Calculated properties

substitutional magnesium (Mg_Ga) with additional hydrogen near the a-Al2O3/a-InGaZnO4 heterointerface, 2.3 Å into the amorphous InGaZnO4 from interface 1 by HSE06 (remark: one site in one model; includes a wider rearrangement of the stack; not checked against measurements) => binding energy relative to interstitial H 4.7 Å into amorphous InGaZnO4, bound positive, Fermi level at the amorphous InGaZnO4 valence band edge -0.10 eV, EB, positive when bound, relative to interstitial H 4.7 Å deep in amorphous InGaZnO4, EF at the centre of the amorphous InGaZnO4 gap -0.05 eV, H dissociation energy to interstitial H 4.7 Å into a-InGaZnO4, EF at the CBM of a-InGaZnO4 0.54 eV